DFT results

scalar-relativistic r2SCAN gives an isolated Cd⁰–Re⁰ atom pair (lowest electronic state found, interaction energy divided by the bare nuclear Coulomb repulsion) (remark: not checked against measurements) a screening function at r = 0.9 Å of 0.00748 and a screening function at r = 1 Å of 0.00516. scalar-relativistic r2SCAN gives an isolated He⁰–Hf⁰ atom pair (lowest electronic state found, interaction energy divided by the bare nuclear Coulomb repulsion) (remark: not checked against measurements) a screening function at r = 0.35 Å of 0.111, a screening function at r = 0.4 Å of 0.0895, a screening function at r = 0.45 Å of 0.0727 and a screening function at r = 0.5 Å of 0.0592. scalar-relativistic r2SCAN predicts that an isolated Br⁰–Re⁰ atom pair (lowest electronic state found, interaction energy divided by the bare nuclear Coulomb repulsion) (remark: not checked against measurements) has a screening function at r = 0.35 Å of 0.0829, a screening function at r = 0.4 Å of 0.0648, a screening function at r = 0.45 Å of 0.0515, a screening function at r = 0.5 Å of 0.0409, a screening function at r = 0.6 Å of 0.0257 and a screening function at r = 0.7 Å of 0.0168. scalar-relativistic r2SCAN predicts that an isolated pair of neutral Mn and Ba atoms (lowest electronic state found, the interaction energy over the bare nuclei's repulsion) (remark: not checked against measurements) has a screening function at r = 0.7 Å of 0.0227, a screening function at r = 0.8 Å of 0.0160, a screening function at r = 0.9 Å of 0.0110, a screening function at r = 1 Å of 0.00749, a screening function at r = 1.1 Å of 0.00520 and a screening function at r = 1.2 Å of 0.00366. scalar-relativistic r2SCAN gives an isolated pair of neutral Li and Cu atoms (lowest electronic state found, the interaction energy over the bare nuclei's repulsion) (remark: not checked against measurements) a screening function at r = 0.07 Å of 0.597, a screening function at r = 0.1 Å of 0.500, a screening function at r = 0.125 Å of 0.437, a screening function at r = 0.15 Å of 0.383, a screening function at r = 0.2 Å of 0.294 and a screening function at r = 0.25 Å of 0.225. scalar-relativistic r2SCAN gives an isolated S⁰–Pt⁰ atom pair (lowest electronic state found, interaction energy divided by the bare nuclear Coulomb repulsion) (remark: not checked against measurements) a screening function at r = 0.3 Å of 0.122, a screening function at r = 0.35 Å of 0.0956, a screening function at r = 0.4 Å of 0.0758, a screening function at r = 0.45 Å of 0.0603, a screening function at r = 0.5 Å of 0.0483 and a screening function at r = 0.6 Å of 0.0321. scalar-relativistic r2SCAN gives an isolated pair of neutral Cr and As atoms (lowest electronic state found, the interaction energy over the bare nuclei's repulsion) (remark: not checked against measurements) a screening function at r = 2 Å of -0.000249 and a screening function at r = 2.2 Å of -0.000381. scalar-relativistic r2SCAN predicts that an isolated Br⁰–Ir⁰ atom pair (lowest electronic state found, interaction energy divided by the bare nuclear Coulomb repulsion) (remark: not checked against measurements; lacks spin-orbit coupling, which matters here) has a screening function at r = 1.1 Å of 0.00378, a screening function at r = 1.2 Å of 0.00255, a screening function at r = 1.3 Å of 0.00170, a screening function at r = 1.4 Å of 0.00110, a screening function at r = 1.5 Å of 0.000677 and a screening function at r = 1.6 Å of 0.000381. scalar-relativistic r2SCAN predicts that the isolated neutral He–He diatomic system (lowest electronic state found, interaction energy divided by the bare nuclear Coulomb repulsion) (remark: this method missed its lab check on noble gases' repulsion below 80 eV) has a screening function at r = 0.6 Å of 0.194, a screening function at r = 0.7 Å of 0.156, a screening function at r = 0.8 Å of 0.122, a screening function at r = 0.9 Å of 0.0932, a screening function at r = 1 Å of 0.0700 and a screening function at r = 1.1 Å of 0.0518. scalar-relativistic r2SCAN predicts that an isolated Fe⁰–Bi⁰ atom pair (lowest electronic state found, interaction energy divided by the bare nuclear Coulomb repulsion) (remark: not checked against measurements; lacks spin-orbit coupling, which matters here) has a screening function at r = 1 Å of 0.00632, a screening function at r = 1.1 Å of 0.00451, a screening function at r = 1.2 Å of 0.00320, a screening function at r = 1.3 Å of 0.00226, a screening function at r = 1.4 Å of 0.00158 and a screening function at r = 1.5 Å of 0.00109. scalar-relativistic r2SCAN gives an isolated Br⁰–In⁰ atom pair (lowest electronic state found, interaction energy divided by the bare nuclear Coulomb repulsion) (remark: not checked against measurements) a screening function at r = 2.2 Å of -0.000301. scalar-relativistic r2SCAN gives an isolated Ni⁰–As⁰ atom pair (lowest electronic state found, interaction energy divided by the bare nuclear Coulomb repulsion) (remark: not checked against measurements) a screening function at r = 1.2 Å of 0.00306, a screening function at r = 1.3 Å of 0.00195, a screening function at r = 1.4 Å of 0.00118, a screening function at r = 1.5 Å of 0.000635, a screening function at r = 1.6 Å of 0.000257 and a screening function at r = 1.8 Å of -0.000162. scalar-relativistic r2SCAN gives an isolated W⁰–Bi⁰ atom pair (lowest electronic state found, interaction energy divided by the bare nuclear Coulomb repulsion) (remark: not checked against measurements; lacks spin-orbit coupling, which matters here) a screening function at r = 2 Å of 6.41e-05, a screening function at r = 2.2 Å of -1.96e-05 and a screening function at r = 2.4 Å of -5.61e-05. scalar-relativistic r2SCAN gives an isolated Mn⁰–Ta⁰ atom pair (lowest electronic state found, interaction energy divided by the bare nuclear Coulomb repulsion) (remark: not checked against measurements) a screening function at r = 0.7 Å of 0.0176, a screening function at r = 0.8 Å of 0.0111 and a screening function at r = 0.9 Å of 0.00706. scalar-relativistic r2SCAN predicts that an isolated Mg⁰–La⁰ atom pair (lowest electronic state found, interaction energy divided by the bare nuclear Coulomb repulsion) (remark: not checked against measurements) has a screening function at r = 0.25 Å of 0.182, a screening function at r = 0.3 Å of 0.145, a screening function at r = 0.35 Å of 0.117, a screening function at r = 0.4 Å of 0.0934, a screening function at r = 0.45 Å of 0.0758 and a screening function at r = 0.5 Å of 0.0625. scalar-relativistic r2SCAN gives an isolated pair of neutral Ge and Ru atoms (lowest electronic state found, the interaction energy over the bare nuclei's repulsion) (remark: not checked against measurements) a screening function at r = 0.7 Å of 0.0220, a screening function at r = 0.8 Å of 0.0152, a screening function at r = 0.9 Å of 0.0107, a screening function at r = 1 Å of 0.00751, a screening function at r = 1.1 Å of 0.00520 and a screening function at r = 1.2 Å of 0.00352. scalar-relativistic r2SCAN gives an isolated Co⁰–Re⁰ atom pair (lowest electronic state found, interaction energy divided by the bare nuclear Coulomb repulsion) (remark: not checked against measurements; r2SCAN's free Co atom has a configuration that isn't the lowest in CCSD(T); lacks spin-orbit coupling, which matters here) a screening function at r = 1.6 Å of 0.000174, a screening function at r = 1.8 Å of -2.56e-05 and a screening function at r = 2 Å of -0.000130. scalar-relativistic r2SCAN gives an isolated Ge⁰–As⁰ atom pair (lowest electronic state found, interaction energy divided by the bare nuclear Coulomb repulsion) (remark: not checked against measurements) a screening function at r = 0.6 Å of 0.0369, a screening function at r = 0.7 Å of 0.0250, a screening function at r = 0.8 Å of 0.0160, a screening function at r = 0.9 Å of 0.0105, a screening function at r = 1 Å of 0.00712 and a screening function at r = 1.1 Å of 0.00489. scalar-relativistic r2SCAN gives an isolated Ca⁰–Cu⁰ atom pair (lowest electronic state found, interaction energy divided by the bare nuclear Coulomb repulsion) (remark: not checked against measurements) a screening function at r = 1.1 Å of 0.00597, a screening function at r = 1.2 Å of 0.00408, a screening function at r = 1.3 Å of 0.00275, a screening function at r = 1.4 Å of 0.00184, a screening function at r = 1.5 Å of 0.00122 and a screening function at r = 1.6 Å of 0.000779. scalar-relativistic r2SCAN gives an isolated pair of neutral Rb and Pb atoms (lowest electronic state found, the interaction energy over the bare nuclei's repulsion) (remark: not checked against measurements; lacks spin-orbit coupling, which matters here) a screening function at r = 1.8 Å of 0.000600, a screening function at r = 2 Å of 0.000333, a screening function at r = 2.2 Å of 0.000178, a screening function at r = 2.4 Å of 7.45e-05, a screening function at r = 2.6 Å of -1.44e-06 and a screening function at r = 2.8 Å of -5.15e-05. scalar-relativistic r2SCAN gives an isolated Co⁰–Sr⁰ atom pair (lowest electronic state found, interaction energy divided by the bare nuclear Coulomb repulsion) (remark: not checked against measurements; r2SCAN's free Co atom has a configuration that isn't the lowest in CCSD(T)) a screening function at r = 0.9 Å of 0.0104, a screening function at r = 1 Å of 0.00688, a screening function at r = 1.1 Å of 0.00456, a screening function at r = 1.2 Å of 0.00300, a screening function at r = 1.3 Å of 0.00192 and a screening function at r = 1.4 Å of 0.00119. scalar-relativistic r2SCAN predicts that an isolated Fe⁰–Ba⁰ atom pair (lowest electronic state found, interaction energy divided by the bare nuclear Coulomb repulsion) (remark: not checked against measurements) has a screening function at r = 0.7 Å of 0.0223, a screening function at r = 0.8 Å of 0.0153, a screening function at r = 0.9 Å of 0.0103, a screening function at r = 1 Å of 0.00688, a screening function at r = 1.1 Å of 0.00462 and a screening function at r = 1.2 Å of 0.00310. scalar-relativistic r2SCAN gives an isolated V⁰–Mn⁰ atom pair (lowest electronic state found, interaction energy divided by the bare nuclear Coulomb repulsion) (remark: not checked against measurements; r2SCAN's free V atom has a configuration that isn't the lowest in CCSD(T)) a screening function at r = 1.4 Å of 0.000153, a screening function at r = 1.5 Å of -0.000107 and a screening function at r = 1.6 Å of -0.000235. scalar-relativistic r2SCAN predicts that an isolated pair of neutral Nb and Ru atoms (lowest electronic state found, the interaction energy over the bare nuclei's repulsion) (remark: not checked against measurements) has a screening function at r = 1.3 Å of 0.00167, a screening function at r = 1.4 Å of 0.000918, a screening function at r = 1.5 Å of 0.000409, a screening function at r = 1.6 Å of 7.16e-05, a screening function at r = 1.8 Å of -0.000264 and a screening function at r = 2 Å of -0.000352.